Simulation summary

[ωB97M-V/SMD//B3LYP-D4] Si-O bond breaking by H3PO4 (aqueous, SiO_xN_y cluster model SiF3-OSi(NH2)3), 3 additional explicit water molecules, 1 M etchant, associative mechanism (remark: this method missed its lab check): electronic energy of the fourth transition state relative to the separated reactants (H transfer) = -92.1 kJ/mol, electronic energy of the fourth intermediate relative to the separated reactants (adduct) = -99.7 kJ/mol, electronic energy of the fifth transition state relative to the separated reactants (Si-O breaks) = -88.3 kJ/mol, electronic energy of the product complex relative to the separated reactants = -111.2 kJ/mol